When CuO (R3m) is calculated with DFT-HSE06, the computed band-gap energy is 0.0 eV. We ran DFT-r2SCAN on Al₄NPSb₂ (Pm) (at the lattice parameters of Al₄NPAs₂) and found that its density of states within about 0.2 eV of the Fermi energy is 0.092 states/eV per atom. We ran DFT-PBEsol on Y₂WN₄ (yttrium tungsten nitride) (Fddd) (at the lattice parameters of La₂WN₄) and found that its lowest zone-center optical phonon frequency (negative if imaginary) is -51.37 1/cm. When LaHgSi (lanthanum mercury silicide) (I4₁md) is calculated with rMS-RPBEl, the density of states within about 0.2 eV of the Fermi energy is 0.548 states/eV per atom. When Ru₄Al₃Si (ruthenium aluminum silicide) (Pmmm) is calculated with DFT-PBEsol, the cell volume per atom is 13 Å³ per atom. When ordered Sn₀.₁Ge₀.₃Si₀.₆ (R3m) (biaxially strained by +1.2% in the (0001) plane) is calculated with r2SCAN0, the cell volume per atom is 22 Å³ per atom. We ran DFT-PBEsol on K₂RbBiF₆ (potassium rubidium bismuth fluoride) (R3) and found that its average ε∞ is 2.194, its directionally averaged long-wavelength refractive index is 1.481 and its optical birefringence (extraordinary minus ordinary) is -0.017. We ran OFR2 on D022 hafnium trialuminide and found that its cell volume per atom is 17 Å³ per atom. When LaNiCuSi (P63mc) is calculated with WC (remark: doubtful: it includes the strain energy of another functional's geometry), the heat of formation is -0.5 eV atom⁻¹. We ran RPA@PBEsol on CoRh2Pt (I-4m2) (remark: doubtful: it includes the strain energy of another functional's geometry) and found that its heat of formation is 0.0 eV atom⁻¹. We ran DFT-HSE06 on Mo3W3Pt2 (R32) (remark: without LO-TO splitting) and found that its highest Γ-point phonon frequency is 254 1/cm. When ordered KCuSe₀.₂₅S₀.₇₅ (Imm2) (biaxially strained by -1.2% in the (010) plane) is calculated with N12, the E_strained − E_unstrained is 3.496 meV per atom and the mean in-plane stress σ∥ (positive = tensile) is -1.869 GPa. We ran DFT-r2SCAN on ordered In₀.₄Al₀.₆As₀.₆P₀.₄ (R3m) and found that its hole effective mass (harmonic mean over directions) is 0.252 m_e. We ran OFR2 on Mg₂AuAg intermetallic (I4̄m2) and found that its density of states within about 0.2 eV of the Fermi energy is 0.209 states/eV per atom, its average band velocity magnitude at EF is 10.73 10⁵ m/s and its energy relative to the Fm3̄m phase is 44.57 meV per atom. We ran DFT (LDA) on PtPdAgSi (platinum palladium silver silicide) (P4mm) and found that its cell volume per atom is 14 Å³ per atom. When NiAuSn₄ intermetallic (P4/mmm) is calculated with DFT-HSE06, the density of states within about 0.4 eV of the Fermi energy is 0.381 states/eV per atom and the highest Gamma-point phonon wavenumber of the calculated cell is 162.3 1/cm. When AlIn₃N₂PAs (Pm) is calculated with r2SCAN+rVV10, the density of states within about 0.4 eV of the Fermi energy is 0.090 states/eV per atom. When TiVW₂N₄ (titanium vanadium tungsten nitride) (Pmm2) is calculated with DFT-r2SCAN, the cell volume per atom is 10 Å³ per atom. We ran r2SCAN+D3(BJ) on Cs3RbTe2 (P-4m2) (-1.5% biaxial strain in the (001) plane) and found that its computed minimum direct band gap is 2.242 eV. We ran DFT-PBEsol on Ga₂Al₃PN₄ (R3m) and found that its heat of formation is -0.8 eV atom⁻¹. We ran BEEF-vdW on RuRh₃ intermetallic (P6̄m2) and found that its cell volume per atom is 14 Å³ per atom. We ran PET-MAD-S 1.6 (machine-learned potential) on FrPdH (francium palladium hydride) (Cmcm) and found that its GH is 5.33 GPa, its polycrystalline Young's modulus (Hill) is 14.57 GPa, its isotropic Poisson ratio (VRH) is 0.366, its vL (polycrystal) is 1.962 km/s, its polycrystalline transverse sound velocity is 0.903 km/s and its Debye temperature derived from elastic moduli is 99.81 K. We ran TPSSh on ScRhTe (F-43m) (+1.5% biaxial strain in the (001) plane) and found that its computed band-gap energy is 0.8 eV. When InGaSb2 (P4/nmm) is calculated with DFT-PBEsol, the cell volume per atom is 25 Å³ per atom.